Calculated properties

At the r2SCAN meta-GGA level, YZrFe2Ir2 (Imm2) shows a volume of 16.6 A^3/atom.
At the r2SCAN meta-GGA level, Ge<sub>3</sub>In<sub>5</sub> (P-1, #2) shows a volume of 26.1 A^3/atom.
According to r2SCAN+rVV10, MgCdSe2 (Pna21) has a volume of 27.2 A^3/atom.
At the r2SCAN meta-GGA level, CaPt3P2F2 (C2/m) shows a volume of 16.1 A^3/atom.